an intermediate minimum on the potential energy surface for the gas-phase ligand exchange AlH(CH3)2 + Zn(C2H5)2 → Al(C2H5)(CH3)2 + ZnH(C2H5) (singlet state, after bond formation but before bond cleavage) was studied in PW6B95-D3(BJ)//ωB97X-D3(BJ) (remark: not checked against measurements), where its ΔH_298 with respect to the isolated reactants equals -89.7 kJ mol⁻¹. Within PW6B95-D3(BJ)//ωB97X-D3(BJ), the product complex of the gas-phase abstraction Co(tmeda)Cl2 + SiH3 → Co(tmeda)Cl + SiH3Cl (triplet; tmeda: tetramethylethylenediamine) (remark: not checked against measurements; spin-contaminated) is found to have a ΔH_298 with respect to the isolated reactants of -117.7 kJ mol⁻¹.